an N vacancy with added 2 H near the interface of Si3N4 on Si(001), 3.7 Å into the amorphous Si3N4 from interface 1; HISS (remark: one site in one model; the defect moves or rebonds away from this site; not checked against measurements); E_b relative to 2 free H atoms (positive if bound), at fixed charge q = -1 5.17 eV; binding energy of 2 H atoms with respect to free atoms, positive for bound, Fermi level at the Si conduction-band edge 5.17 eV
Si vacancy with added 2 H near the interface of HfO2/SiO2 on Si(001), 3.0 Å into the Si from interface 1, the upper (001) face of Si against SiO2; HISS (remark: one site in one model; a nearby site is lower; a lower state of another sort isn't counted; not checked against measurements); E_b relative to 2 free H atoms (positive if bound), at fixed charge q = +1 6.48 eV; E_b relative to 2 free H atoms (positive if bound), at fixed charge q = 0 6.70 eV; E_b relative to 2 free H atoms (positive if bound), at fixed charge q = -1 6.31 eV; binding energy w.r.t. 2 gas-phase H atoms (positive when bound), Fermi level at the valence band edge of Si 6.48 eV; binding energy relative to 2 atomic H (positive if bound), Fermi level at the center of the Si bandgap 6.70 eV; binding energy of 2 H atoms with respect to free atoms, positive for bound, Fermi level at the Si conduction-band edge 6.31 eV
N vacancy decorated with 2 H atoms in the interfacial region of Si3N4 on the polar faces of GaN, 5.1 Å into the amorphous Si3N4 from interface 1, the Ga face, (0001), of GaN against Si3N4; r²SCAN (remark: one site in one model; includes a wider rearrangement of the stack; the passivant doesn't stay bonded at the defect; not checked against measurements); E_b relative to 2 free H atoms (positive if bound), at fixed charge q = +1 5.27 eV; binding energy relative to 2 atomic H (positive if bound), Fermi level at the center of the GaN bandgap 5.51 eV; binding energy relative to 2 free H atoms (positive if bound), Fermi level at the CBM of GaN 4.79 eV
near-interface S vacancy complexed with 2 H atoms at a-HfO2/monolayer MoS2, 1.5 Å into the monolayer MoS2 from interface 1; HSE06+D3(BJ) (remark: one site in one model; not checked against measurements); E_b relative to 2 free H atoms (positive if bound), at fixed charge q = -2 4.78 eV
an O vacancy with added 2 H near the interface of SiO2 on the polar faces of 4H-SiC, 2.6 Å into the amorphous SiO2 from interface 1, the Si face, (0001), of 4H-SiC against SiO2; HSE06 (remark: one site in one model; the carrier is trapped on other atoms nearby; includes a wider rearrangement of the stack; its rebonding leaves an atom further out short of a bond; not checked against measurements); E_b relative to 2 free H atoms (positive if bound), at fixed charge q = +1 5.64 eV